DFT results

Within r2SCAN, RhSbP(001) surface (space group P2$_{1}$/c) (Sb-terminated, with P beneath) is found to have a scalar surface stress ½ Tr f (positive if tensile) of 0.4 N/m.
A neutral vacant Sn site in Zn$_{2}$Sn$_{2}$As$_{3}$P (space group C2) (tin chemical potential at its upper limit) was studied in r²SCAN+rVV10 (remark: ends as As on Sn's site beside a vacancy of As), where its change in total magnetization equals 0.0 μB.
A vacant Se site in CaCdSn$_{2}$Se$_{4}$ (space group P2/m) (2m site (0.26, 0, 0.76), most favorable growth conditions for the defect) was studied in r²SCAN+rVV10 with HSE06 band edges, where its formation energy (charge +2, Fermi level at VBM) equals 0.90 eV, its formation energy (charge +1, Fermi level at VBM) equals 1.17 eV and its formation energy (charge 0, Fermi level at VBM) equals 1.44 eV.
Within r²SCAN with HSE06 band edges, a substitutional S impurity at the F site in BaMgF$_{4}$ (space group Cmc2$_{1}$) (site 4a: 0 0.08 0.55) (remark: further charges may be stable) is found to have a number of unpaired electrons in the +3 charge state of 0.00, a number of unpaired electrons in the +2 charge state of 1, a number of unpaired electrons in the +1 charge state of 0.00, a number of unpaired electrons in the 0 charge state of 1 and a number of unpaired electrons in the -1 charge state of 0.00.
A randomly mixed alloy of GeSe$_{0.75}$S$_{1.25}$ (space group Fdd2) was studied in r²SCAN+rVV10, where its ΔE$_{f}$ equals -0.35 eV atom⁻¹.
A dilute Ru impurity in L12 Ni$_{3}$Pt (space group Pm$\bar{3}$m) was studied in r2SCAN (remark: it replaces Pt; with a chemical potential of -0.36 eV for the replaced atom), where its solution enthalpy referenced to the pure solute element equals 0.43 eV.
Within r2SCAN, a self-localized hole in R-Nb$_{2}$O$_{5}$ is found to have an energy gain upon self-trapping of 0.53 eV, a level energy relative to the VBM (E − E$_{VBM}$) of 1.67 eV, a lattice distortion energy of 1.14 eV and a hopping barrier of 0.15 eV.
A substitutional F impurity at the O site neighboring an O-on-N antisite defect in sinoite (Si$_{2}$N$_{2}$O) was studied in r2SCAN, where its (0/2+) transition level above the valence band equals 1.88 eV and its (2-/0) transition level above the valence band equals 4.70 eV.